Calculated properties

formula & system & theory & remark & result \\
\hline
Si(100)-(2×1) with the dangling bond of each dimer atom saturated by H & band of the scissor of CH2 bonded to C and N (mixed with the antisymmetric deformation of CH3 bonded to C; one mode per cell) at the reacting site after the step Si-H* + Hf(NEtMe)4 → Si-NEtMe* + HfH(NEtMe)3, 1.2 nm² surface cell & rev-vdW-DF2 & the product may have lower forms & band position (harmonic approximation) 1416 1/cm \\
α-cristobalite SiO$_{2}$(101) surface with 4.9 single silanol groups per nm² & band of the torsion of OH bonded to Si (one mode per cell) at the reacting site after the step O-H* + Mo(NtBu)2(NMe2)2 → O-Mo(NtBu)2(NMe2)* + HNMe2, 1.6 nm² surface cell & rev-vdW-DF2 & such values missed their lab check in r2SCAN+rVV10; the product may have lower forms & band position (harmonic approximation) 845 1/cm \\
($\bar{1}$11) facet of monoclinic HfO$_{2}$ hydroxylated to 2.3 terminal and 2.3 bridging OH sites per nm² & band of the torsion of OH bonded to Hf (mixed with the Hf-O stretch of OH bonded to Hf; one mode per cell) at the reacting site before the step O-H* + SiMe3(NMe2) → O-SiMe3* + HNMe2, 1.3 nm² surface cell & PBEsol & such values missed their lab check in r2SCAN+rVV10 & band position (harmonic approximation) 537 1/cm \\
β-Si3N4(0001) with 6.0 NH2 and 6.0 NH per nm² & band of the symmetric Si-H stretch of SiH2 bonded to I and N (one mode per cell) at the reacting site after the step N-H* + SiH2I2 → N-SiH2I* + HI, 1.5 nm² cell & r2SCAN+rVV10 & such values missed their lab check in r2SCAN+rVV10; the product may have lower forms & band position (harmonic approximation) 2222 1/cm; band position with Morse anharmonic correction 2144 1/cm; harmonic wavenumber with deuterium substituted for hydrogen 1590 1/cm \\